Computed values

| crystal | case | theory | remark | reaction threshold energy from thermochemistry at 0 K [eV] |
|---|---|---|---|---|
| the gas-phase dissociative ionization e⁻ + Pb(OH) → Pb + OH⁺ + 2 e⁻ | - | ωB97M-V//ωB97X-D3(BJ) | not checked against measurements; an atom's spin-orbit lowering may be too small | 15.81 |
| gas-phase negative ion formation via e⁻ + SnF4(CO) → SnF3(CO) + F⁻ | - | r²SCAN-D4//ωB97X-D3(BJ) | not checked against measurements | 1.33 |
| GeBr⁻ formation by electron attachment to gas-phase GeClBr with loss of a neutral chlorine atom | - | CCSD(T)//ωB97X-D3(BJ) | not checked against measurements | 2.57 |
| gas-phase electron-impact reaction e + Cu(O2CH) → Cu + O2CH⁺ + 2e with rearrangement of the cation | - | B2GP-PLYP-D3(BJ)//ωB97X-D3(BJ) | not checked against measurements | 11.05 |
| the gas-phase dissociative electron attachment e⁻ + SbCl5 → SbCl4⁻ + Cl | - | r²SCAN-D4//ωB97X-D3(BJ) | not checked against measurements | -2.02 |
| gas-phase dissociative ionization e⁻ + RuCpMe(CO)2 → RuCp(CO)2⁺ + CH3 + 2 e⁻ | - | r²SCAN-D4//ωB97X-D3(BJ) | not checked against measurements | 9.22 |
| the gas-phase dissociative electron attachment e⁻ + AlMe(OH) → Al(OH) + CH3⁻ | - | PBE0-D3(BJ)//ωB97X-D3(BJ) | not checked against measurements | 1.59 |
| gas-phase negative ion formation via e⁻ + C5F10O → (CF3)2CFC(O)CF2 + F⁻ | parent molecule: perfluoro(3-methyl-2-butanone) | B2GP-PLYP-D3(BJ)//ωB97X-D3(BJ) | not checked against measurements | 1.41 |
| the gas-phase ion-pair formation e⁻ + Ir(N2) → Ir⁻ + N2⁺ + e⁻ | - | PBE0-D3(BJ)//ωB97X-D3(BJ) | not checked against measurements | 15.36 |
| gas-phase dissociative electron attachment e⁻ + SiMe2(NMe2)2 → SiMe(NMe2)2 + CH3⁻ | - | ωB97M-V//ωB97X-D3(BJ) | not checked against measurements | 3.96 |
| gas-phase dissociative ionization e⁻ + GeMe(vinyl) → GeMe + C2H3⁺ + 2 e⁻ | - | ωB97M-V//ωB97X-D3(BJ) | not checked against measurements | 11.64 |
| gas-phase dissociative electron attachment e⁻ + AsMe2 → AsMe⁻ + CH3 | - | B2GP-PLYP-D3(BJ)//ωB97X-D3(BJ) | not checked against measurements | 1.82 |